First-principles data

Calculations on H3O⁺-mediated Si–O bond hydrolysis in SiF3–OSiH3 (SiO2 cluster model) in aqueous solution (plus 2 explicit H2O, etchant conc. 1 M, proceeding associatively) with DLPNO-CCSD(T)/CBS//B3LYP-D4 plus ωB97M-V/SMD solvation (remark: this method missed its lab check; probably too high, as the hydronium must stay beside the bond) yield a maximum Gibbs energy rise from the reactants or any minimum to a later transition state at 25 °C of 79.6 kJ/mol and a log10(k_Eyring/s⁻¹) per bond at 25 °C with 1 mol/L etchant of -1.1.